Simulation summary

Crystal & Symmetry & System & Functional & Remark & Result & expt. \\
\hline
InSb₂Se₄Br & C2/m & sheet, 2L & PBE+D3(BJ) & - & average nearest-neighbour interatomic distance 2.691 Å; distance between the outermost atomic planes 10.14 Å; mean interlayer spacing ⟨d⟩ 5.854 Å & - \\
NbSiC₂ & R3m & - & DFT-PBE & - & calculated electronic band gap 0.0 eV & - \\
Sc₂InN₃ & I4/mmm & scandium-site aluminum (Al(Sc)), on 1 of 10 sublattice sites & PBE0 & - & calculated max. energy gap near EF 2.486 eV; calculated highest occupied to lowest unoccupied eigenvalue gap 2.486 eV & - \\
ordered Mg₀.₅Zn₀.₅O & P-6m2 & (11-20)-oriented surface, 5.2 Å thick & DFT-PBEsol & - & E_vac − E_VBM 4.9 eV & - \\
ilmenite-type LiNbO3 & R-3 & Ge substituting for Nb, 1 in 8 & DFT-PBEsol & - & cell parameter a 5.167 Å; lattice constant c 14.13 Å; average nearest-neighbor distance at the 6-coordinate dopant site 1.918 Å; ΔV/V (per-atom volumes) -1.157 % & - \\
α-Ti & - & (0001)-oriented surface, 4.6 Å thick & DFT-PBE & - & density of states within about 0.2 eV of the Fermi energy 2.007 states/eV per atom & - \\
SbPO4 & P21/m & sheet, 2 layers & PBE+D4 & - & cleavage energy Ecl 0.8 J/m² & - \\
HfGeO₄ & I-4m2 & (100)-oriented surface, 7.7 Å thick & SevenNet-0 (machine-learned potential) & - & surface energy per unit area 0.7 J/m² & - \\
NaLaHf₂O₆ & I-42m & - & MACE-MPA-0 (machine-learned potential) & - & maximum zone-centre phonon frequency ω_max of the modelled cell 780.5 1/cm & - \\
PdNiTe₄ & C2/m & (010)-oriented surface, 8.0 Å thick & DFT-PBE & - & surface energy per unit area 0.5 J/m² & - \\
GeSb₂Se₂Te₂ & R3m & selenium-site phosphorus (P(Se)) (6-fold site), on 1 of 8 sublattice sites & r2SCAN+rVV10 & - & cell parameter a 4.079 Å; average nearest-neighbor distance at the 6-coordinate dopant site 2.880 Å; ΔV/V (per-atom volumes) -1.696 % & - \\
ordered W₀.₂₅Mo₀.₇₅S₂ & Pmm2 & neutral sulfur-on-molybdenum antisite defect (S(Mo)) (site 3 of 3), 24-atom supercell & DFT-PBEsol & - & calculated max. energy gap near EF 0.270 eV; calculated highest occupied to lowest unoccupied eigenvalue gap 0.018 eV & - \\
ordered Sn₀.₅Si₀.₅O₂ & Pc & - & MACE-MPA-0+D3(BJ) (machine-learned potential) & - & volume per atom 17 Å³ per atom & - \\
fluorite-type CoSi₂ & - & neutral vacancy on the silicon sublattice (V(Si)), 24-atom supercell & DFT-PBE & - & mean outward relaxation of the nearest neighbours around the defect -0.013 Å; largest displacement magnitude among host-lattice atoms 0.015 Å & - \\
tetragonal AgGaS₂ & - & (110)-oriented surface, 6.1 Å thick & r2SCAN+D4 & - & calculated electronic band gap 2.4 eV & bulk AgGaS2 (I-42d): band gap = 2.62 eV (298 K) \\
SnGe₂SeTe₂ & P3m1 & selenium-site antimony (Sb(Se)), on 1 of 4 sublattice sites & DFT-PBE & - & substitution energy 1.1 eV & - \\
Li3PSe4 & I-42m & (100) surface, 8.9 Å film & DFT-HSE06 & - & calculated electronic band gap 2.1 eV & - \\
ZrPtSi2 & Pmc21 & - & PET-OMat-S (machine-learned potential) & doubtful: it relaxed to a cell whose proportions differ from the given one's by over 8% & formation enthalpy -0.6 eV atom⁻¹ & - \\
In5AlP6 & Pmm2 & - & PET-OMat-S (machine-learned potential) & - & volume per atom 25 Å³ per atom & - \\
Ni2In3 & P-3m1 & neutral In-on-Ni antisite, 30-atom cell, Ni-rich & DFT (LDA) & doubtful & E_form 2.2 eV & - \\
CsKPtCl3Br3 & R3m & (11-20) surface, 11.2 Å film & HSEsol & - & calculated electronic band gap 2.8 eV & - \\
wurtzite InN & P6₃mc & indium-site titanium (Ti(In)), on 1 of 18 sublattice sites & rev-vdW-DF2 & doubtful: it includes the strain energy of another functional's geometry & substitution energy -3.2 eV & - \\
w-BN & P63mc & neutral H interstitial, 36-atom cell, N-rich & DFT-r2SCAN & doubtful: it includes the strain energy of another functional's geometry & E_form 5.3 eV & - \\
In₃P₂Sb & Imm2 & (010)-oriented surface, 6.4 Å thick & PET-MAD-S 1.6 (machine-learned potential) & - & surface energy per unit area 0.7 J/m² & - \\